Task: estimate the DFT-r2SCAN result for TlNbO4 in C2/c.
Answer: computed smallest direct band-gap energy Eg,dir 2.22 eV

Task: estimate the r2SCAN+rVV10 result for NaSiSe2 in P2/m, No. 10.
Answer: computed smallest direct band-gap energy Eg,dir 0.93 eV

Task: estimate the r2SCAN+rVV10 result for SrSc2Hf4S12 in P-31m.
Answer: computed smallest direct band-gap energy Eg,dir 2.32 eV

Q: What does DFT-HSE06 give for NaTaO2(SO4) in I4/mcm, No. 140?
A: The computed smallest direct band-gap energy Eg,dir is 4.65 eV.

Q: What does DFT-HSE06 give for Na2LiSbTe3 in P213?
A: The computed smallest direct band-gap energy Eg,dir is 2.05 eV.

Q: What does DFT-HSE06 give for magnesite (MgCO3) in R-3c, No. 167?
A: The computed smallest direct band-gap energy Eg,dir is 7.67 eV.

Task: estimate the DFT-r2SCAN result for the indium titanium niobium oxide InTiNbO5 in Pnma, No. 62 (non-spin-polarized).
Answer: computed smallest direct band-gap energy Eg,dir 1.83 eV

Task: estimate the DFT-HSE06 result for BiSc3S6 in P21/m.
Answer: computed smallest direct band-gap energy Eg,dir 2.46 eV and computed band gap with SOC 1.97 eV

Task: estimate the DFT-HSE06 result for RhTaO4 in P2.
Answer: computed smallest direct band-gap energy Eg,dir 2.93 eV and computed band gap with SOC 2.88 eV

Task: estimate the DFT-HSE06 result for MgGeP2 in I-42d, No. 122.
Answer: computed smallest direct band-gap energy Eg,dir 2.11 eV and computed band gap with SOC 2.10 eV
Experiment gives MgGeP2 (sphalerite, F-43m) a band gap of 2.0 eV.

Q: What does DFT-HSE06 give for Na2(NH3)H2 in Cm, No. 8?
A: The computed smallest direct band-gap energy Eg,dir is 4.83 eV.

Task: estimate the r2SCAN+U+rVV10 result for CuSe2O5 in C2/c, No. 15.
Answer: computed smallest direct band-gap energy Eg,dir 2.17 eV

Q: What does DFT-HSE06 give for NdYBI8 in C2, No. 5 (remark: 4f levels left out)?
A: The computed smallest direct band-gap energy Eg,dir is 3.43 eV and the computed band gap with SOC is 3.27 eV.

Q: What does DFT-HSE06 give for LaYO2(CN2) in P2/m?
A: The computed smallest direct band-gap energy Eg,dir is 5.05 eV.

Task: estimate the DFT-HSE06 result for the yttrium zirconium niobium oxide YZrNbO6 in Pban, No. 50.
Answer: computed smallest direct band-gap energy Eg,dir 5.44 eV and computed band gap with SOC 5.28 eV

Task: estimate the DFT-HSE06 result for Al2TeO6 in P321.
Answer: computed smallest direct band-gap energy Eg,dir 5.07 eV and computed band gap with SOC 5.08 eV